Co6NbTi in P-6m2
functional: DFT-r2SCAN
remark: doubtful
magnetic moment: 0.61 μB/atom

WMnNaO4 in P4122
functional: DFT-r2SCAN
magnetic moment: 0.57 μB/atom

NiCoHf2Si2 in R3m, +1% uniaxial strain along [0001]
functional: DFT-PBEsol
magnetic moment: 0.11 μB/atom

Mn2CoO5 in Amm2
functional: PBE+U
magnetic moment: 0.75 μB/atom

Fe4Ru in Fmmm, +1.8% shear strain between [001] and [100]
functional: DFT-PBEsol
magnetic moment: 1.96 μB/atom

MnAu2F6 in P42/mnm
functional: PBE+U
magnetic moment: 0.33 μB/atom

Mn3LiF7 in C2/c
functional: DFT-r2SCAN
magnetic moment: 0.00 μB/atom

Mn2AsPO8 in Pc
functional: PBE+U
magnetic moment: 0.67 μB/atom

ZrCoTlF7 in Cmcm
functional: PBE+U
magnetic moment: 0.30 μB/atom

MnNaGe3O8 in P-1
functional: PBE+U
magnetic moment: 0.31 μB/atom

CoCaLiF6 in Cc
functional: PBE+U
magnetic moment: 0.44 μB/atom

VZnSrO4 in I4mm
functional: DFT-PBEsol
magnetic moment: 0.10 μB/atom